DFT results

| formula | case | method | remark | average interatomic distance in the bonds that stretch [angstrom] |
|---|---|---|---|---|
| Si(100)-(2×1), with one OH and one H on each dimer, and every OH on the same side of the row | band of the antisymmetric C-H stretch of CH3 bonded to N (the higher in wavenumber of 2 such; 2 modes per cell) at the reacting site after the step O-H* + Hf(NEtMe)4 → O-Hf(NEtMe)3* + HNEtMe, 1.2 nm² cell | rev-vdW-DF2 | the product may have lower forms | 1.104 |
| α-cristobalite SiO₂(101) surface with 4.9 single silanol groups per nm² | band of the antisymmetric Hf-Cl stretch of Cl bonded to Hf (one mode per cell) at the reacting site before the step O-HfCl3* + H2S → O-HfCl2(SH)* + HCl (earlier: HfCl4 binds at O-H and loses Cl as HCl), lateral cell size 1.6 nm² | rev-vdW-DF2 | - | 2.373 |
| β-Si₃N₄(0001) (NH₂: 6.0 nm⁻², NH: 6.0 nm⁻²) | band of the N-H stretch of hydrogen-bonded NH2 bonded to Si (one mode per cell) at the reacting site after the step N-H* + Hf(NMe2)4 → N-Hf(NMe2)3* + HNMe2, lateral cell size 1.5 nm² | rev-vdW-DF2 | the product may have lower forms | 1.030 |